| Formula | Space group | Case | Functional | Mean Te 3d5/2 binding energy with a core hole [eV] | Range of the Te 3d5/2 binding energies over the sites [eV] |
|---|---|---|---|---|---|
| ZrGeTe₄ | Cmc2₁ | element: Te | r2SCAN, with a core hole | 572.63 | 0.80 |